First-principles data

PET-OMat-S (machine-learned potential) predicts that Cr₂Mn₃Al [P4/mmm] (at a pressure of 10 GPa) has a volume per atom of 11.0 A^3/atom.
MACE-MPA-0 (machine-learned potential) gives MgPb2SnTe4 [P2/m] a formation energy per atom of -0.49 eV per atom.
MACE-MPA-0 (machine-learned potential) gives FeRuCo₁₆ [C2/m] a shear modulus (VRH average) of 94.20 GPa, a Young's modulus E in the Hill approximation of 242.3 GPa, a ν_VRH of 0.286, a polycrystalline longitudinal sound velocity of 5.891 km/s, a shear sound speed (polycrystalline) of 3.223 km/s and a ΘD (elastic) of 478.4 K.
DFT (r2SCAN) gives SiO₂ [P6₃22] (uniaxial strain ∥ [112̄0]: -1.6%) (remark: doubtful: two programs disagree under PBEsol) a hole effective mass (harmonic mean over directions) of 1.691 m₀ and a uniaxial normal stress (compression negative) of -1.024 GPa.
TM gives Hf₃Ti₃CoSeS [P6̄] (+1.6% biaxial strain parallel to (0001)) an electronic DOS in a window of about ±0.2 eV centered on the Fermi energy of 0.607 states/eV per atom.
DFT (LDA) gives Nb₂CoAl₄ [Cm] (without spin polarization) an electronic DOS in a window of about ±0.4 eV centered on the Fermi energy of 0.624 states/eV per atom.
HSE12s gives Cd6Au [R-3] a computed energy band gap of 0.00 eV.
DFT-PBEsol gives LiS [P6₃/mmc] (+4.5% biaxial (0001) strain at constant perpendicular cell length) a total energy per atom referenced to zero strain of 18.36 meV atom⁻¹ and a mean in-plane normal stress in the tension-positive convention of 3.920 GPa.
DFT (LDA) gives C₈H₄As₂ [P2₁/c] (at a pressure of 3 GPa) (remark: doubtful) an electronic DOS in a window of about ±0.4 eV centered on the Fermi energy of 0.044 states/eV per atom.
hybrid DFT (HSE06) predicts that AlInTa2O8 [Cm] has a volume per atom of 13.0 A^3/atom.
PET-OMat-S (machine-learned potential) gives HfPt₆Ge₆ [P6/mmm] a volume per atom of 17.0 A^3/atom.
DFT (LDA) predicts that VCo [Pm3̄m] (uniaxial strain ∥ [111]: +1.5%) has a volume per atom of 11.3 A^3/atom.
rev-vdW-DF2 gives CuCd₂Sn₃O₆ [P4mm] a formation energy per atom of -1.03 eV per atom.
DFT (r2SCAN) gives ZrTaTi₂Si₄ [Pmmm] a volume per atom of 15.7 A^3/atom.
DFT (r2SCAN) predicts that Ba2GaBi2 [Cmc21] has a formation energy per atom of -0.83 eV per atom.
WC predicts that Fe₃GaTl₂ [P4/mmm] has a computed energy band gap of 0.00 eV.